{"compound": "Ba4Ru3O10", "space_group": "No. 64", "system": "transition: Néel", "method": "r²SCAN fit to orders", "mean-field Néel temperature by the fit to orders [K]": 243, "Curie-Weiss temperature by the fit to orders [K]": -48, "magnon bandwidth by the fit to orders [meV]": 74}